DFT results

## initially bare cubic TaN(100), after replacing 1.3 N per nm² by 3 Cl each, 0.77 nm² cell
r2SCAN+rVV10 results
remark: from a provisional projection; r2SCAN+rVV10's magnetism here may be an artefact; the starting surface has a lower form
mean Cl-Ta ICOHP for added Cl bonded to 1 Ta: -5.02 eV
ICOBI bond index of the Cl–Ta bonds, averaged over added Cl with Ta coordination number 1: 0.79